When the reaction O-GaMe2* + H2O → O-GaMe(OH)* + CH4 (co-reactant's ligand exchange; following O-H* + GaMe3 → O-GaMe2* + CH4; the grafted Ga is bonded to one O and one OH of the surface) on low-cristobalite SiO$_2$(101) with 4.9 single silanol groups per square nanometre (A = 1.63 nm² per surface cell) is calculated with r2SCAN+rVV10, the Bader charge of the reacting Ga atom at the transition state is 1.68 e and the Bader charge of the reacting C atom at the transition state is -0.49 e.

When the reaction GeH4(g) → GeH3* + H* (dissociative adsorption; GeH3 goes to the N atom and H to the Ga atom) at two bonded surface atoms (bare Ga and bare N) on clean GaN(10-10) (1.32 nm² cell) is calculated with r2SCAN+rVV10, the Bader charge of the reacting Ga atom at the transition state is 1.60 e, the Bader charge of the reacting N atom at the transition state is -1.65 e, the Bader charge of the reacting Ge atom at the transition state is 1.47 e and the Bader charge of the reacting H atom at the transition state is -0.45 e.